Calculated properties

With SevenNet-0 (machine-learned potential), we obtain for Ba2Cl2N2Si (space group C2/m) a formation energy per atom of -1.40 eV per atom.
With r2SCAN meta-GGA, we obtain for GeO8Si2Sn (space group Pm) an electron effective mass m* of 0.36 m₀.